First-principles data

According to r2SCAN+rVV10, a Ge atom occupying a Mo lattice site in 2H-MoTe2 (remark: this charge state isn't settled) has a QTAIM charge of the Ge atom with the defect in the +1 charge state of 0.18 e.